DFT results

When Th2Mn2In [Cmmm] (double counting: fixed, bands: r2scan, kelvin: 600) is calculated with r²SCAN+DMFT at 600 K with a fixed double counting, the percentage of magnetic-ion-derived states at the poorer edge of the DMFT gap E_g, reported as 0 if E_g is zero or set by a wide band is 0.00 %.
When CoMo3 [Pm-3n] (double counting: fixed, bands: r2scan, kelvin: 600) is calculated with r²SCAN+DMFT at 600 K with a fixed double counting, the percentage of magnetic-ion-derived states at the poorer edge of the DMFT gap E_g, reported as 0 if E_g is zero or set by a wide band is 0.00 %.
When Mn6VTi2Hf2Si [P-3m1] (double counting: fixed, bands: pbesol, kelvin: 600) is calculated with PBEsol+DMFT at 600 K with a fixed double counting, the percentage of magnetic-ion-derived states at the poorer edge of the DMFT gap E_g, reported as 0 if E_g is zero or set by a wide band is 0.00 %.
When Mo3Fe3CH2 [Fd-3m] (double counting: fixed, bands: r2scan, kelvin: 600) is calculated with r²SCAN+DMFT at 600 K with a fixed double counting, the percentage of magnetic-ion-derived states at the poorer edge of the DMFT gap E_g, reported as 0 if E_g is zero or set by a wide band is 0.00 %.
We ran r²SCAN+DMFT at 600 K on VTiN2 [P6_3/mmc] and found that its percentage of magnetic-ion-derived states at the poorer edge of the DMFT gap E_g, reported as 0 if E_g is zero or set by a wide band is 0.00 %.
When RhTlO3 [Fd-3m] (double counting: following, bands: r2scan, kelvin: 600) is calculated with r²SCAN+DMFT at 600 K with no U on the anions, the percentage of magnetic-ion-derived states at the poorer edge of the DMFT gap E_g, reported as 0 if E_g is zero or set by a wide band is 0.00 %.
We ran PBEsol+DMFT at 300 K with a fixed double counting on Fe5Si3 [I4/mcm] (double counting: fixed, bands: pbesol, kelvin: 300) and found that its percentage of magnetic-ion-derived states at the poorer edge of the DMFT gap E_g, reported as 0 if E_g is zero or set by a wide band is 0.00 %.
We ran PBEsol+DMFT at 600 K with a fixed double counting on MoTi2Te4 [C2/m] (double counting: fixed, bands: pbesol, kelvin: 600) and found that its percentage of magnetic-ion-derived states at the poorer edge of the DMFT gap E_g, reported as 0 if E_g is zero or set by a wide band is 0.00 %.